Computed values

r²SCAN ΔSCF on r²SCAN+rVV10 geometries gives a Co atom (in a molecule with no bond to the surface; bonded to 5 C and Co; one of 2 alike) of intact adsorbed dicobalt hexacarbonyl tert-butylacetylene on OH-terminated α-cristobalite SiO2(101) bearing 4.9 single Si–OH groups per square nanometer (coverage 0.61 per nm²) (remark: its lab check passed, but had no case like this; its calibration, in a metal, may not carry over; less sure for a transition metal in a compound) an EB(Co 2p3/2) (adsorbate-free surface E_vac = 0, calibrated to one experimental line) of 786.53 eV. B3LYP-D4/C-PCM predicts that the transition state in the aqueous cleavage of the Si-H bond of SiH(GeH3)2-H (a cluster model of SiGe) by acid hydrolysis with H3O⁺ (3 further explicit waters, etchant at 1 mol/L, direct path with no adduct; at this point: Si-O forms, Si-H breaks and 3 H transfers) has a Si(central)–H(leaving) bond length of 1.726 Å, an absolute value of the imaginary frequency of 691 cm⁻¹, a forming Si–O bond distance of 2.018 Å and an angle between the forming bond and the leaving-group bond of 172 deg. LC-ωPBE-D3(BJ)/SMD//B3LYP-D4 gives the aqueous cleavage of the Si-N bond of Si(OSi(OH)3)(OH)2-NHSiH3 (a cluster model of nitride with silica on it) by two HF (3 further explicit waters, etchant at 1 mol/L, its parts already together, associative path) (remark: this method missed its lab check; ωB97M-V's Si-N barriers are far below those from measured etch rates) a free energy of activation ΔG_act (25 °C, max. rise from reactants or any prior minimum) of 35.0 kJ/mol and a log10 of the per-bond transition state theory rate in s⁻¹ at 25 °C with 1 M preformed etchant complex of 6.7. hybrid DFT (HSE06) gives a Sb-on-Ga substitution in Ga7AlAs8 (F-43m) (an ordered alloy, on the 4a site with 4 As neighbours at a mean 2.46 Å, with the pure elements as reservoirs) (remark: not checked against measurements) an E_form (EF at midgap) of 2.46 eV, a most stable charge state with the Fermi level at midgap of 2 e, a formation energy (charge +2, Fermi level at VBM) of 0.97 eV, a formation energy (charge +1, Fermi level at VBM) of 1.82 eV and a formation energy (charge 0, Fermi level at VBM) of 3.03 eV. binary-encounter-Bethe (BEB) theory on G0W0 levels//ωB97X-D3(BJ) predicts that gaseous SnCl3(OtBu) (name: (tert-butoxo)trichlorotin) (remark: this method missed its lab check) has a maximum total electron ionization cross section σ_max of 26.1 Å². r²SCAN+rVV10//rev-vdW-DF2 predicts that adsorbed CH2NH → adsorbed CHNH + adsorbed H on η2-CuAl(001) with Al/Cu termination, lattice axes labelled so that b < c < a (remark: the same calculation in rev-vdW-DF2 missed its lab check) has a barrier height from the adsorbed reactant to the transition state of 0.71 eV and an apparent activation barrier, referenced to the gas-phase reactant of -1.49 eV. rev-vdW-DF2 predicts that an ordered monolayer of the carboxylic acid C7HF5O2 (R-COOH → RCOO* + ½ H2, R = pentafluorophenyl) on pristine Ta(110) (3.72 molecules per nm², 2 per cell) (remark: this kind of calculation missed its lab check; a carboxylate has bent over, and binds through its carbon too) has a film thickness from the topmost atom of the uncoated substrate to the topmost atom of the monolayer, ignoring hydrogen of 7.4 Å. r²SCAN+rVV10 gives polar o-Hf0.5Zr0.5O2 with 6.25% of the cations replaced by Ca and 3.12% of the O sites left vacant as compensation ((001) film at +2% biaxial strain, one quasi-random Hf15Zr15Ca2O62 cell, uniform polarization reversal with the polar and spacer layers swapping roles) (remark: this method missed its lab check; real films switch at far lower fields) an intrinsic Ec from the steepest slope of the path (forward) of 10.2 MV/cm and an intrinsic switching field from the maximum slope of the energy path, backward of 9.8 MV/cm.